First-principles data

HSE06 gives Pd6AlPb in Amm2 (remark: doubtful: it includes the strain energy of another functional's geometry) a formation enthalpy of -0.61 eV per atom. r2SCAN predicts that Co₂AgS₄ in Fd-3m, No. 227 has a formation enthalpy of -0.42 eV per atom. LDA gives CoAuCu₄ in Pmmm, No. 47 (remark: doubtful: it includes the strain energy of another functional's geometry) a formation enthalpy of 0.10 eV per atom. r2SCAN predicts that Ir₃CuAl₃ in R3m, No. 160 has a formation enthalpy of -0.21 eV per atom. PBEsol gives Hf₃Mo₄N₇ in C2/m, No. 12 a formation enthalpy of -1.01 eV per atom. PBEsol gives YAgCd in C2/m, No. 12 a formation enthalpy of -0.33 eV per atom. r2SCAN predicts that Ba2TaGeO6 in P4/mmm has a formation enthalpy of -2.78 eV per atom. LDA gives Mg₂SnO₄ in C2/m, No. 12 a formation enthalpy of -2.62 eV per atom. LDA gives AgCu₈ in R-3, No. 148 (remark: doubtful: it includes the strain energy of another functional's geometry) a formation enthalpy of 0.08 eV per atom. r2SCAN predicts that Cu4Hg2SnGeSe8 in Amm2 (remark: doubtful: it includes the strain energy of another functional's geometry) has a formation enthalpy of -0.31 eV per atom. MS1 predicts that Ca₄HgTe₄S in Immm, No. 71 (remark: doubtful: it includes the strain energy of another functional's geometry) has a formation enthalpy of -1.41 eV per atom. PET-MAD-S 1.6 (machine-learned potential) gives CsCdGaP₂ in C2/m, No. 12 a formation enthalpy of -0.41 eV per atom. r²SCAN+D3(BJ) gives ZrGe₂SSe₅ in Cm, No. 8 a formation enthalpy of -0.59 eV per atom. PBEsol gives Ti₈PdAuZn₂ in I4/mmm, No. 139 a formation enthalpy of -0.30 eV per atom. AM05 gives LaPd₂SbAs in P4/nmm, No. 129 (remark: doubtful: it includes the strain energy of another functional's geometry) a formation enthalpy of -0.96 eV per atom. r2SCAN gives C₂H₄N₂S₂ in P2₁/c, No. 14 (remark: doubtful: it includes the strain energy of another functional's geometry) a formation enthalpy of 0.01 eV per atom. RPA@PBEsol gives TaMo in Pm-3m, No. 221 (remark: doubtful: it includes the strain energy of another functional's geometry) a formation enthalpy of -0.20 eV per atom. WC predicts that WO2 in I41/amd has a formation enthalpy of -1.86 eV per atom. Experimentally, WO2 (P21/c) has a formation enthalpy of -570 kJ/mol (298 K). r²SCAN+D3(BJ) gives As₂S₂Te in R3m, No. 160 a formation enthalpy of -0.08 eV per atom. MACE-MPA-0 (machine-learned potential) gives Sn₅Se₇ in P-3m1, No. 164 (remark: doubtful: it includes the strain energy of another functional's geometry) a formation enthalpy of -0.38 eV per atom. r2SCAN predicts that ordered MnIr₂Ga₀.₅Al₀.₅ in P4/mmm, No. 123 has a formation enthalpy of -0.62 eV per atom. PET-OMat-S (machine-learned potential) predicts that Ir₈Ag in I4/mmm, No. 139 has a formation enthalpy of 0.37 eV per atom. BEEF-vdW gives CrNi₅Cu₂ in I4/mmm, No. 139 (remark: doubtful) a formation enthalpy of 0.01 eV per atom. PET-OMat-S (machine-learned potential) gives Co5Pd2Ni5 in C2/m a formation enthalpy of 0.03 eV per atom.